Relaxed structures from a DFT study of interstitial B at the coincidence interface of B20 CoSi(001) with Ta-terminated WC-type TaN(0001)

They can include metastable forms and reference structures, such as a clean host or a free molecule. Learned potentials proposed many of the starting structures, and made any amorphous part.

A slab (BCo80N63Si80Ta84, net moment 0.5 μB), relaxed in r2SCAN with the first 74 atoms held:
308
Lattice="8.7644 0 0 -4.3822 17.5288 0 0 0 33.45" pbc="T T F"
N 7.292 2.448 13.733
N 1.429 2.474 13.706
N 4.379 2.505 13.719
N -0.018 4.941 13.67
N 2.913 4.954 13.697
N 5.825 4.983 13.695
N -1.473 7.415 13.727
N 1.437 7.44 13.696
N 0.001 9.927 13.716
N 5.828 0.007 13.765
N 4.38 7.473 13.751
N 2.921 9.933 13.775
N 5.842 9.959 13.778
N -1.463 12.439 13.833
N 1.44 12.474 13.785
N 0.008 15.025 13.794
N -1.473 17.503 13.765
N 4.363 17.49 13.776
N 4.381 12.469 13.867
N -2.93 14.991 13.857
N 2.909 14.967 13.851
Ta 2.89 1.722 15.095
Ta 7.297 4.138 15.067
Ta 2.886 6.648 15.109
Ta -1.422 9.074 15.103
Ta 0.023 1.628 15.238
Ta 1.437 4.118 15.25
Ta 4.364 4.226 15.189
Ta 0.008 6.552 15.202
Ta 2.894 11.606 15.223
Ta -1.439 14.159 15.224
Ta -0.01 16.723 15.237
Ta 2.881 16.682 15.194
Ta 5.803 1.726 15.277
Ta 5.821 6.644 15.283
Ta 1.441 9.048 15.258
Ta 4.381 9.159 15.267
Ta 0.008 11.543 15.253
Ta 1.414 14.095 15.29
Ta 5.857 11.592 15.386
Ta 4.412 14.145 15.418
Ta -2.922 16.674 15.365
Co 3.571 2.941 17.19
Co 7.95 3.071 17.195
Co 3.635 7.631 17.232
Co -0.873 7.708 17.216
Si 7.155 0.812 17.318
Si 2.756 5.24 17.264
Si 7.116 5.425 17.272
Si 2.671 0.666 17.35
Si 2.774 9.882 17.358
Si -1.777 9.964 17.398
Co 3.743 12.031 17.443
Co -0.918 12.128 17.419
Co -0.904 16.055 17.429
Co 3.705 16.214 17.409
Si 2.769 14.113 17.507
Si 1.381 12.011 17.594
Si -1.949 14.087 17.613
Si 1.373 16.198 17.593
Si 1.377 7.549 17.685
Si 1.378 2.992 17.815
Si 5.741 3.105 17.772
Co 0.522 5.383 17.993
Co 4.878 5.384 18.036
Si 5.742 7.591 17.963
Co 0.504 9.844 18.002
Co 4.888 0.867 18.053
Co 0.491 0.895 18.177
Co 0.541 14.1 18.211
Si -3.023 16.18 18.212
Co 4.858 9.792 18.264
Si 5.747 11.91 18.281
Co 4.791 14.097 18.467
Ta -0.011 1.605 6.521
Ta 2.911 1.606 6.519
Ta 5.832 1.606 6.52
Ta 1.45 4.12 6.5
Ta 4.372 4.12 6.501
Ta 7.293 4.12 6.5
Ta -0.01 6.638 6.503
Ta 2.912 6.638 6.505
Ta 5.832 6.639 6.506
Ta -1.471 9.15 6.527
Ta 1.452 9.15 6.526
Ta 4.373 9.15 6.531
Ta -0.01 16.633 6.549
Ta -0.009 11.65 6.553
Ta 2.914 11.65 6.557
Ta 5.833 11.65 6.559
Ta -1.471 14.141 6.567
Ta 1.452 14.141 6.565
Ta 4.373 14.141 6.571
Ta -2.932 16.632 6.553
Ta 2.912 16.632 6.551
N 1.449 2.449 7.983
N 4.372 2.449 7.983
N 7.293 2.448 7.983
N -0.011 4.961 7.968
N 2.911 4.962 7.969
N 5.832 4.962 7.97
N -1.471 7.473 7.981
N 1.451 7.473 7.98
N 4.373 7.474 7.984
N -0.009 9.979 8.008
N 2.914 9.98 8.012
N 5.833 9.98 8.014
N -1.471 12.477 8.037
N 1.453 12.477 8.035
N 4.374 12.478 8.041
N -2.932 14.971 8.042
N -0.01 14.971 8.037
N 2.914 14.971 8.04
N -1.472 17.47 8.013
N 1.451 17.47 8.013
N 4.372 17.469 8.015
Ta -0.011 1.618 9.41
Ta 2.91 1.619 9.406
Ta 5.832 1.619 9.409
Ta 1.45 4.126 9.386
Ta 4.371 4.127 9.386
Ta 7.293 4.126 9.384
Ta -0.01 6.635 9.389
Ta 2.912 6.636 9.391
Ta 5.832 6.636 9.394
Ta -1.47 9.142 9.415
Ta 1.452 9.142 9.415
Ta 4.373 9.143 9.423
Ta -0.009 11.644 9.446
Ta -2.932 16.642 9.449
Ta -0.01 16.644 9.441
Ta 2.912 16.643 9.445
Ta 2.914 11.645 9.453
Ta 5.834 11.645 9.458
Ta -1.471 14.144 9.464
Ta 1.452 14.144 9.46
Ta 4.374 14.143 9.473
N 7.291 2.449 10.849
N 1.445 2.458 10.848
N 4.374 2.459 10.848
N -0.008 4.959 10.83
N 2.909 4.96 10.833
N 5.829 4.967 10.833
N -1.474 7.462 10.847
N 1.449 7.468 10.844
N 4.375 7.471 10.854
N -0.005 9.97 10.874
N 2.915 9.971 10.885
N 5.831 9.977 10.888
N -1.473 12.474 10.918
N 1.454 12.477 10.909
N 4.378 12.478 10.93
N -2.933 14.976 10.931
N -0.009 14.978 10.913
N 2.916 14.972 10.923
N -1.475 17.475 10.885
N 1.45 17.483 10.885
N 4.374 17.475 10.892
Ta -0.015 1.62 12.309
Ta 2.909 1.627 12.287
Ta 5.83 1.63 12.315
Ta 1.448 4.129 12.283
Ta 4.371 4.137 12.278
Ta 7.288 4.126 12.259
Ta -0.012 6.624 12.279
Ta 2.912 6.63 12.274
Ta 5.829 6.634 12.3
Ta -1.472 9.127 12.297
Ta 1.456 9.131 12.315
Ta 4.377 9.137 12.333
Ta -0.007 11.636 12.345
Ta 2.91 16.648 12.345
Ta -0.01 16.66 12.341
Ta 2.917 11.637 12.357
Ta 5.835 11.64 12.387
Ta -1.467 14.144 12.375
Ta 1.453 14.145 12.37
Ta 4.375 14.142 12.411
Ta -2.934 16.648 12.371
Co 2.656 4.354 19.344
Co 7.031 4.377 19.317
Si 3.554 2.193 19.437
Si 7.913 2.222 19.432
Si 3.537 6.64 19.411
Si -0.826 6.657 19.393
Co -1.705 8.828 19.429
Co 2.613 8.779 19.381
Co 2.621 17.485 19.43
Si -0.799 11.054 19.535
Co -1.683 17.499 19.52
Si 3.515 11.033 19.577
Co 2.606 13.12 19.564
Si -0.813 15.352 19.631
Si 3.489 15.406 19.649
Co -1.709 13.167 19.666
Si 0.516 4.413 20.167
Si 4.906 4.423 20.185
Si 0.511 8.828 20.21
Si 0.512 0.042 20.344
Si 4.908 0.022 20.297
Co 1.414 2.167 20.327
Co 5.789 2.159 20.292
Co 1.397 6.553 20.286
Co 5.796 6.571 20.275
Si 4.909 8.811 20.304
Co 1.398 10.93 20.43
Co 5.794 10.951 20.45
Si 0.518 13.187 20.384
Si 4.897 13.19 20.499
Co -2.977 15.338 20.522
Co 1.391 15.308 20.49
Co 3.608 3.115 21.57
Co 7.963 3.115 21.558
Si 2.72 5.242 21.603
Si 7.098 5.244 21.599
Co -0.771 7.484 21.569
Co 3.587 7.477 21.578
Si 2.715 0.874 21.712
Si 7.084 0.874 21.696
Si -1.646 9.623 21.694
Si 2.71 9.599 21.701
Co -0.775 11.86 21.73
Co 3.559 11.854 21.724
Co -0.777 16.268 21.746
Co 3.575 16.279 21.736
Si -1.661 14.025 21.836
Si 2.701 14.011 21.81
Si 1.336 3.066 22.434
Si 5.738 3.061 22.441
Si 1.352 7.429 22.45
Si 5.733 7.419 22.448
Co 0.468 5.301 22.474
Co 4.861 5.293 22.482
Co 0.463 0.914 22.584
Co 4.863 0.921 22.577
Co 0.47 9.663 22.566
Co 4.853 9.656 22.573
Si 1.338 11.805 22.579
Si 5.732 11.801 22.587
Si -3.053 16.211 22.619
Si 1.336 16.215 22.592
Co 0.469 14.067 22.683
Co 4.841 14.053 22.683
Si 3.562 2.284 23.84
Co 2.653 4.384 23.75
Co 7.054 4.371 23.77
Co -1.726 8.718 23.8
Co 2.65 8.723 23.828
Co 2.666 0.01 23.888
Si 7.927 2.243 23.88
Si -0.824 6.597 23.859
Si 3.552 6.599 23.854
Si 3.531 10.95 23.949
Co -1.736 13.12 23.94
Co 2.628 13.117 23.926
Co 2.663 17.524 23.887
Si -0.837 10.966 23.953
Si -0.861 15.383 24.037
Si 3.534 15.375 23.996
Si 4.942 4.452 24.648
Co 1.404 2.246 24.678
Co 5.811 2.211 24.716
Si 0.53 4.445 24.664
Co 1.416 6.573 24.682
Co 5.805 6.575 24.682
Si 0.533 8.789 24.711
Si 4.918 8.779 24.712
Si 0.541 0.051 24.795
Si 4.917 0.063 24.761
Co 1.396 10.939 24.779
Co 5.797 10.905 24.754
Si 4.895 13.139 24.782
Si 0.506 13.174 24.804
Co 1.388 15.352 24.814
Co -2.989 15.335 24.876
Co 3.595 3.213 25.944
Co 7.957 3.135 25.987
Co -0.826 7.498 25.972
Co 3.556 7.487 25.974
Co 3.524 11.83 26.049
Si 2.79 1.134 26.08
Co -0.848 11.848 26.068
Co 3.532 16.271 26.078
Si 7.069 5.277 26.239
Co -0.839 16.383 26.167
Si 7.108 0.923 26.321
Si 2.68 5.304 26.253
Si -1.711 9.613 26.308
Si 2.673 9.607 26.282
Si 2.622 13.981 26.326
Si -1.752 13.979 26.372
Co 0.492 5.344 26.804
Co 4.886 5.338 26.799
Co 0.621 0.979 26.914
Co 4.906 0.991 26.873
Si 1.341 3.195 26.858
Si 5.724 3.16 26.862
Si 1.319 7.484 26.869
Si 5.703 7.473 26.875
Co 4.863 9.642 26.873
Co 0.484 9.679 26.866
Si 5.68 11.783 26.941
Si 1.296 11.867 26.94
Co 4.785 13.908 26.926
Co 0.449 14.101 26.911
Si 1.345 16.292 26.962
Si -3.324 15.953 27.224
B -2.086 17.367 27.4

A slab (BCo80N63Si80Ta84, net moment 1.1 μB), relaxed in r2SCAN with the first 74 atoms held:
308
Lattice="8.7644 0 0 -4.3822 17.5288 0 0 0 33.45" pbc="T T F"
N 7.292 2.448 13.733
N 1.429 2.474 13.706
N 4.379 2.505 13.719
N -0.018 4.941 13.67
N 2.913 4.954 13.697
N 5.825 4.983 13.695
N -1.473 7.415 13.727
N 1.437 7.44 13.696
N 0.001 9.927 13.716
N 5.828 0.007 13.765
N 4.38 7.473 13.751
N 2.921 9.933 13.775
N 5.842 9.959 13.778
N -1.463 12.439 13.833
N 1.44 12.474 13.785
N 0.008 15.025 13.794
N -1.473 17.503 13.765
N 4.363 17.49 13.776
N 4.381 12.469 13.867
N -2.93 14.991 13.857
N 2.909 14.967 13.851
Ta 2.89 1.722 15.095
Ta 7.297 4.138 15.067
Ta 2.886 6.648 15.109
Ta -1.422 9.074 15.103
Ta 0.023 1.628 15.238
Ta 1.437 4.118 15.25
Ta 4.364 4.226 15.189
Ta 0.008 6.552 15.202
Ta 2.894 11.606 15.223
Ta -1.439 14.159 15.224
Ta -0.01 16.723 15.237
Ta 2.881 16.682 15.194
Ta 5.803 1.726 15.277
Ta 5.821 6.644 15.283
Ta 1.441 9.048 15.258
Ta 4.381 9.159 15.267
Ta 0.008 11.543 15.253
Ta 1.414 14.095 15.29
Ta 5.857 11.592 15.386
Ta 4.412 14.145 15.418
Ta -2.922 16.674 15.365
Co 3.571 2.941 17.19
Co 7.95 3.071 17.195
Co 3.635 7.631 17.232
Co -0.873 7.708 17.216
Si 7.155 0.812 17.318
Si 2.756 5.24 17.264
Si 7.116 5.425 17.272
Si 2.671 0.666 17.35
Si 2.774 9.882 17.358
Si -1.777 9.964 17.398
Co 3.743 12.031 17.443
Co -0.918 12.128 17.419
Co -0.904 16.055 17.429
Co 3.705 16.214 17.409
Si 2.769 14.113 17.507
Si 1.381 12.011 17.594
Si -1.949 14.087 17.613
Si 1.373 16.198 17.593
Si 1.377 7.549 17.685
Si 1.378 2.992 17.815
Si 5.741 3.105 17.772
Co 0.522 5.383 17.993
Co 4.878 5.384 18.036
Si 5.742 7.591 17.963
Co 0.504 9.844 18.002
Co 4.888 0.867 18.053
Co 0.491 0.895 18.177
Co 0.541 14.1 18.211
Si -3.023 16.18 18.212
Co 4.858 9.792 18.264
Si 5.747 11.91 18.281
Co 4.791 14.097 18.467
Ta -0.011 1.605 6.521
Ta 2.911 1.606 6.519
Ta 5.832 1.606 6.52
Ta 1.45 4.12 6.5
Ta 4.372 4.12 6.501
Ta 7.293 4.12 6.5
Ta -0.01 6.638 6.503
Ta 2.912 6.639 6.505
Ta 5.832 6.639 6.506
Ta -1.471 9.15 6.527
Ta 1.452 9.15 6.526
Ta 4.373 9.15 6.531
Ta -0.01 16.633 6.549
Ta 5.833 11.65 6.559
Ta -0.009 11.65 6.553
Ta 2.914 11.65 6.557
Ta -1.471 14.141 6.567
Ta 1.452 14.141 6.565
Ta 4.373 14.141 6.571
Ta -2.932 16.632 6.553
Ta 2.912 16.632 6.551
N 1.449 2.449 7.983
N 4.372 2.449 7.983
N 7.293 2.448 7.983
N -0.011 4.961 7.968
N 2.911 4.962 7.969
N 5.832 4.963 7.97
N -1.471 7.473 7.981
N 1.451 7.473 7.981
N 4.373 7.474 7.984
N -0.009 9.979 8.008
N 2.914 9.98 8.012
N 5.833 9.98 8.014
N -1.471 12.477 8.037
N 1.453 12.477 8.035
N 4.374 12.478 8.041
N -2.932 14.971 8.042
N -0.01 14.971 8.037
N 2.914 14.971 8.04
N -1.472 17.47 8.013
N 1.451 17.47 8.013
N 4.372 17.469 8.016
Ta -0.011 1.618 9.41
Ta 2.91 1.619 9.406
Ta 5.832 1.619 9.409
Ta 1.45 4.126 9.386
Ta 4.371 4.127 9.386
Ta 7.293 4.126 9.384
Ta -0.01 6.635 9.389
Ta 2.912 6.636 9.391
Ta 5.832 6.636 9.394
Ta -1.47 9.142 9.415
Ta 1.452 9.142 9.416
Ta 4.373 9.143 9.423
Ta -0.009 11.644 9.446
Ta -2.932 16.642 9.449
Ta -0.01 16.644 9.441
Ta 2.912 16.643 9.445
Ta 2.914 11.645 9.453
Ta 5.834 11.645 9.458
Ta -1.471 14.144 9.465
Ta 1.452 14.144 9.46
Ta 4.374 14.143 9.473
N 7.291 2.449 10.849
N 1.445 2.458 10.848
N 4.374 2.459 10.848
N -0.008 4.959 10.83
N 2.909 4.96 10.833
N 5.829 4.967 10.833
N -1.474 7.462 10.847
N 1.449 7.468 10.844
N 4.375 7.471 10.854
N -0.005 9.97 10.874
N 2.915 9.971 10.885
N 5.831 9.977 10.888
N -1.473 12.474 10.918
N 1.454 12.477 10.909
N 4.378 12.478 10.93
N -2.933 14.976 10.931
N -0.009 14.978 10.913
N 2.916 14.972 10.923
N -1.475 17.476 10.885
N 1.45 17.483 10.885
N 4.374 17.475 10.892
Ta -0.015 1.62 12.31
Ta 2.909 1.627 12.287
Ta 5.83 1.631 12.315
Ta 1.448 4.129 12.283
Ta 4.371 4.137 12.278
Ta 7.288 4.126 12.259
Ta -0.012 6.624 12.279
Ta 2.912 6.63 12.274
Ta 5.829 6.634 12.3
Ta -1.472 9.128 12.297
Ta 1.456 9.131 12.315
Ta 4.377 9.137 12.333
Ta -0.007 11.636 12.345
Ta 2.91 16.648 12.345
Ta -0.01 16.66 12.341
Ta 2.917 11.637 12.357
Ta 5.835 11.64 12.387
Ta -1.467 14.144 12.376
Ta 1.453 14.145 12.37
Ta 4.375 14.142 12.411
Ta -2.934 16.648 12.371
Co 2.653 4.354 19.349
Co 7.027 4.375 19.324
Si 3.554 2.199 19.445
Si 7.912 2.226 19.44
Si 3.534 6.636 19.414
Si -0.829 6.652 19.398
Co -1.705 8.824 19.43
Co 2.613 8.776 19.381
Co 2.621 17.491 19.433
Si -0.798 11.05 19.532
Co -1.683 17.505 19.521
Si 3.516 11.029 19.575
Co 2.608 13.117 19.557
Si -0.812 15.355 19.624
Si 3.491 15.41 19.641
Co -1.703 13.165 19.66
Si 0.512 4.411 20.177
Si 4.902 4.423 20.198
Si 0.511 8.822 20.21
Si 0.515 0.049 20.343
Si 4.908 0.031 20.296
Co 1.411 2.176 20.333
Co 5.784 2.165 20.31
Co 1.396 6.547 20.293
Co 5.793 6.567 20.283
Si 4.908 8.808 20.305
Co 1.399 10.926 20.424
Co 5.797 10.947 20.446
Si 0.521 13.183 20.376
Si 4.902 13.184 20.489
Co -2.971 15.34 20.51
Co 1.392 15.309 20.48
Co 3.606 3.118 21.595
Co 7.958 3.117 21.576
Si 2.713 5.237 21.621
Si 7.089 5.242 21.618
Co -0.775 7.48 21.573
Co 3.584 7.473 21.582
Si 2.717 0.888 21.715
Si 7.085 0.884 21.698
Si -1.645 9.62 21.693
Si 2.713 9.599 21.699
Co 3.565 11.85 21.717
Co -0.77 11.855 21.723
Co -0.771 16.277 21.735
Co 3.571 16.281 21.718
Si -1.654 14.022 21.818
Si 2.706 14.004 21.791
Si 1.335 3.061 22.461
Si 5.727 3.061 22.485
Co 0.463 5.296 22.495
Co 4.851 5.295 22.508
Si 1.349 7.43 22.453
Si 5.729 7.422 22.453
Co 0.465 0.925 22.587
Co 4.854 0.935 22.594
Co 0.472 9.664 22.562
Co 4.856 9.662 22.571
Si 1.346 11.803 22.571
Si 5.737 11.803 22.582
Si -3.049 16.218 22.587
Si 1.336 16.212 22.578
Co 4.853 14.046 22.654
Co 0.479 14.058 22.659
Co 2.646 4.372 23.784
Co 7.032 4.378 23.803
Co -1.73 8.728 23.803
Co 2.649 8.736 23.827
Co 2.659 0.006 23.879
Si 3.543 2.255 23.911
Si 7.925 2.257 23.914
Si -0.835 6.603 23.869
Si 3.541 6.606 23.865
Si -0.83 10.971 23.948
Co -1.721 13.125 23.922
Co 2.648 13.115 23.91
Si 3.539 15.351 23.945
Co 2.665 17.509 23.865
Si 3.544 10.962 23.953
Si -0.837 15.381 23.989
Si 4.882 0.076 24.744
Co 1.396 2.217 24.735
Si 0.525 4.443 24.682
Si 4.906 4.447 24.687
Co 1.403 6.582 24.684
Co 5.79 6.589 24.69
Si 0.535 8.802 24.711
Si 4.916 8.807 24.713
Si 0.539 0.062 24.769
Co 5.81 2.23 24.81
Co 1.407 10.947 24.774
Co 5.804 10.935 24.762
Si 0.53 13.173 24.79
Si 4.915 13.176 24.787
Co -2.959 15.35 24.804
Co 1.402 15.328 24.795
Co 3.527 3.171 25.999
Co -0.83 7.526 25.976
Co 3.55 7.521 25.969
Co 3.607 16.158 26.04
Si 7.03 0.541 26.084
Co 7.909 3.199 26.072
Co -0.828 11.865 26.056
Co 3.559 11.865 26.052
Co -0.82 16.329 26.085
Si 2.647 5.319 26.247
Si 7.031 5.359 26.283
Si -1.704 9.647 26.309
Si 2.678 9.64 26.294
Si -1.697 14.025 26.324
Si 2.674 13.987 26.337
Si 2.657 0.954 26.369
Co 0.476 5.364 26.818
Co 4.827 5.439 26.816
Co 0.373 1.023 26.897
Co 4.968 0.971 26.929
Si 1.331 3.178 26.881
Si 1.321 7.501 26.871
Si 5.7 7.536 26.876
Co 0.491 9.693 26.865
Co 4.873 9.7 26.874
Si 1.324 11.86 26.94
Si 5.697 11.861 26.942
Co 0.479 14.052 26.917
Co 4.889 14.076 26.916
Si 5.524 3.361 27.044
Si 1.31 16.171 26.993
Si -3.051 16.283 26.95
B 6.858 2.015 27.276

A slab (BCo80N63Si80Ta84, net moment 0.1 μB), relaxed in r2SCAN with the first 74 atoms held:
308
Lattice="8.7644 0 0 -4.3822 17.5288 0 0 0 33.45" pbc="T T F"
N 7.292 2.448 13.733
N 1.429 2.474 13.706
N 4.379 2.505 13.719
N -0.018 4.941 13.67
N 2.913 4.954 13.697
N 5.825 4.983 13.695
N -1.473 7.415 13.727
N 1.437 7.44 13.696
N 0.001 9.927 13.716
N 5.828 0.007 13.765
N 4.38 7.473 13.751
N 2.921 9.933 13.775
N 5.842 9.959 13.778
N -1.463 12.439 13.833
N 1.44 12.474 13.785
N 0.008 15.025 13.794
N -1.473 17.503 13.765
N 4.363 17.49 13.776
N 4.381 12.469 13.867
N -2.93 14.991 13.857
N 2.909 14.967 13.851
Ta 2.89 1.722 15.095
Ta 7.297 4.138 15.067
Ta 2.886 6.648 15.109
Ta -1.422 9.074 15.103
Ta 0.023 1.628 15.238
Ta 1.437 4.118 15.25
Ta 4.364 4.226 15.189
Ta 0.008 6.552 15.202
Ta 2.894 11.606 15.223
Ta -1.439 14.159 15.224
Ta -0.01 16.723 15.237
Ta 2.881 16.682 15.194
Ta 5.803 1.726 15.277
Ta 5.821 6.644 15.283
Ta 1.441 9.048 15.258
Ta 4.381 9.159 15.267
Ta 0.008 11.543 15.253
Ta 1.414 14.095 15.29
Ta 5.857 11.592 15.386
Ta 4.412 14.145 15.418
Ta -2.922 16.674 15.365
Co 3.571 2.941 17.19
Co 7.95 3.071 17.195
Co 3.635 7.631 17.232
Co -0.873 7.708 17.216
Si 7.155 0.812 17.318
Si 2.756 5.24 17.264
Si 7.116 5.425 17.272
Si 2.671 0.666 17.35
Si 2.774 9.882 17.358
Si -1.777 9.964 17.398
Co 3.743 12.031 17.443
Co -0.918 12.128 17.419
Co -0.904 16.055 17.429
Co 3.705 16.214 17.409
Si 2.769 14.113 17.507
Si 1.381 12.011 17.594
Si -1.949 14.087 17.613
Si 1.373 16.198 17.593
Si 1.377 7.549 17.685
Si 1.378 2.992 17.815
Si 5.741 3.105 17.772
Co 0.522 5.383 17.993
Co 4.878 5.384 18.036
Si 5.742 7.591 17.963
Co 0.504 9.844 18.002
Co 4.888 0.867 18.053
Co 0.491 0.895 18.177
Co 0.541 14.1 18.211
Si -3.023 16.18 18.212
Co 4.858 9.792 18.264
Si 5.747 11.91 18.281
Co 4.791 14.097 18.467
Ta -0.01 1.605 6.521
Ta 2.911 1.606 6.52
Ta 5.832 1.606 6.52
Ta 1.45 4.12 6.5
Ta 4.372 4.12 6.501
Ta 7.293 4.12 6.5
Ta -0.01 6.638 6.503
Ta 2.912 6.638 6.504
Ta 5.832 6.638 6.506
Ta -1.471 9.15 6.527
Ta 1.452 9.15 6.526
Ta 4.373 9.15 6.531
Ta -0.01 16.633 6.549
Ta -0.009 11.65 6.554
Ta 2.914 11.65 6.557
Ta 5.833 11.65 6.56
Ta -1.471 14.141 6.567
Ta 1.452 14.141 6.565
Ta 4.373 14.141 6.571
Ta -2.932 16.632 6.553
Ta 2.912 16.632 6.551
N 1.449 2.449 7.983
N 4.372 2.449 7.983
N 7.293 2.448 7.983
N -0.011 4.961 7.968
N 2.911 4.962 7.969
N 5.832 4.962 7.97
N -1.471 7.473 7.981
N 1.451 7.473 7.98
N 4.373 7.474 7.984
N -0.009 9.979 8.008
N 2.914 9.98 8.012
N 5.833 9.98 8.014
N -1.471 12.477 8.038
N 1.453 12.477 8.035
N 4.374 12.478 8.042
N -2.932 14.971 8.042
N -0.01 14.971 8.037
N 2.914 14.971 8.04
N -1.472 17.47 8.013
N 1.451 17.47 8.013
N 4.372 17.469 8.015
Ta -0.011 1.618 9.41
Ta 2.91 1.619 9.406
Ta 5.832 1.619 9.409
Ta 1.45 4.126 9.386
Ta 4.371 4.127 9.386
Ta 7.293 4.126 9.384
Ta -0.01 6.635 9.389
Ta 2.912 6.636 9.391
Ta 5.832 6.636 9.394
Ta -1.47 9.142 9.415
Ta 1.452 9.142 9.415
Ta 4.373 9.143 9.423
Ta -0.009 11.644 9.446
Ta -2.932 16.642 9.449
Ta -0.01 16.644 9.44
Ta 2.912 16.643 9.445
Ta 2.914 11.645 9.453
Ta 5.834 11.645 9.458
Ta -1.471 14.144 9.464
Ta 1.452 14.144 9.46
Ta 4.374 14.143 9.473
N 7.291 2.449 10.849
N 1.445 2.458 10.848
N 4.374 2.459 10.848
N -0.008 4.959 10.83
N 2.909 4.96 10.833
N 5.829 4.967 10.833
N -1.474 7.462 10.847
N 1.449 7.468 10.844
N 4.375 7.471 10.854
N -0.005 9.97 10.874
N 2.915 9.971 10.885
N 5.831 9.977 10.888
N -1.473 12.474 10.918
N 1.454 12.477 10.909
N 4.378 12.478 10.93
N -2.933 14.976 10.931
N -0.009 14.978 10.913
N 2.916 14.972 10.923
N -1.475 17.475 10.885
N 1.45 17.483 10.885
N 4.374 17.475 10.892
Ta -0.015 1.62 12.31
Ta 2.909 1.627 12.287
Ta 5.83 1.63 12.315
Ta 1.448 4.129 12.283
Ta 4.371 4.137 12.278
Ta 7.288 4.126 12.259
Ta -0.012 6.624 12.279
Ta 2.912 6.63 12.274
Ta 5.829 6.634 12.3
Ta -1.472 9.128 12.297
Ta 1.456 9.131 12.315
Ta 4.377 9.137 12.333
Ta -0.007 11.636 12.345
Ta 2.91 16.648 12.345
Ta -0.01 16.66 12.341
Ta 2.917 11.637 12.357
Ta 5.835 11.64 12.387
Ta -1.467 14.144 12.375
Ta 1.453 14.145 12.37
Ta 4.375 14.142 12.411
Ta -2.934 16.648 12.371
Co 7.03 4.377 19.324
Si 3.552 2.198 19.446
Si 7.911 2.227 19.439
Co 2.654 4.349 19.35
Si 3.534 6.635 19.414
Si -0.821 6.654 19.401
Co -1.701 8.824 19.428
Co 2.614 8.778 19.382
Co 2.618 17.49 19.431
Si -0.8 11.049 19.535
Co -1.688 17.508 19.52
Si 3.518 11.028 19.575
Co 2.607 13.116 19.556
Si -0.814 15.355 19.623
Si 3.488 15.409 19.641
Co -1.706 13.166 19.657
Si 0.517 4.417 20.183
Si 4.902 4.423 20.2
Si 0.512 8.818 20.214
Si 0.509 0.048 20.341
Si 4.906 0.032 20.296
Co 1.405 2.174 20.34
Co 5.785 2.169 20.301
Co 1.406 6.549 20.291
Co 5.799 6.564 20.279
Si 4.913 8.808 20.303
Co 1.4 10.928 20.422
Co 5.798 10.948 20.449
Si 0.52 13.181 20.371
Si 4.9 13.183 20.488
Co -2.977 15.341 20.506
Co 1.39 15.309 20.477
Co 3.595 3.115 21.59
Co 7.969 3.118 21.58
Si 2.711 5.234 21.63
Si 7.099 5.244 21.621
Co -0.784 7.478 21.575
Co 3.59 7.475 21.58
Si 2.712 0.886 21.718
Si 7.074 0.884 21.698
Si -1.644 9.617 21.698
Si 2.715 9.601 21.695
Co -0.77 11.864 21.726
Co 3.561 11.853 21.717
Co -0.779 16.274 21.729
Co 3.565 16.286 21.718
Si -1.661 14.023 21.814
Si 2.702 14.009 21.791
Si 1.345 7.431 22.443
Si 1.341 3.062 22.484
Si 5.72 3.063 22.463
Co 0.468 5.281 22.512
Co 4.859 5.292 22.511
Si 5.745 7.421 22.456
Co 0.458 0.929 22.584
Co 4.845 0.935 22.584
Co 0.472 9.662 22.56
Co 4.858 9.658 22.565
Si 1.344 11.799 22.573
Si 5.733 11.802 22.577
Si -3.056 16.217 22.579
Si 1.33 16.219 22.572
Co 4.84 14.049 22.653
Co 0.474 14.056 22.662
Co 2.664 4.377 23.816
Co 7.043 4.362 23.794
Si 3.566 6.638 23.83
Co -1.711 8.724 23.819
Co 2.654 8.745 23.817
Co 2.645 -0.002 23.878
Si 3.528 2.249 23.939
Si 7.915 2.238 23.9
Si -0.831 6.593 23.869
Co -1.724 13.119 23.911
Co 2.638 13.118 23.909
Co 2.637 17.525 23.875
Si -0.825 10.97 23.951
Si 3.547 10.963 23.952
Si -0.851 15.377 23.972
Si 3.528 15.371 23.961
Si 0.506 0.027 24.733
Si 4.886 0.061 24.75
Co 5.77 2.22 24.731
Si 0.547 4.419 24.723
Si 4.919 4.421 24.696
Co 1.398 6.606 24.667
Co 5.813 6.563 24.709
Si 0.532 8.806 24.712
Si 4.949 8.815 24.7
Co 1.4 2.193 24.788
Co 5.806 10.944 24.761
Co 1.411 10.952 24.779
Si 0.524 13.181 24.795
Si 4.908 13.169 24.779
Co -2.983 15.331 24.779
Co 1.403 15.335 24.783
Co 7.924 3.125 25.997
Si 2.793 5.482 26.024
Co -0.804 7.481 26
Co 3.606 7.56 25.96
Co 3.516 16.252 26.045
Co 3.53 3.217 26.107
Co -0.828 11.871 26.058
Co 3.551 11.873 26.052
Co -0.844 16.277 26.055
Si 2.626 0.867 26.325
Si 7.001 0.871 26.279
Si 7.107 5.275 26.297
Si -1.686 9.627 26.284
Si 2.692 9.656 26.3
Si -1.706 14.028 26.325
Si 2.668 14.02 26.327
Co 4.896 5.332 26.835
Co 0.401 0.793 26.867
Co 4.833 0.978 26.857
Si 5.731 3.135 26.893
Co 0.629 5.325 26.879
Si 1.351 7.536 26.869
Si 5.729 7.496 26.88
Co 0.499 9.701 26.86
Co 4.894 9.694 26.863
Si 1.32 11.887 26.938
Si 5.697 11.864 26.934
Co 0.482 14.097 26.913
Co 4.865 14.069 26.902
Si -3.082 16.217 26.93
Si 1.289 16.284 26.935
Si 1.068 2.828 27.149
B 2.324 4.216 27.377
